Ge₅Si [P3m1], (112̄0) in-plane biaxial strain of +1.5% | GFN1-xTB (tight binding) | frequency of the lowest Γ-point optical mode (negative values denote imaginary frequencies) 49.78 1/cm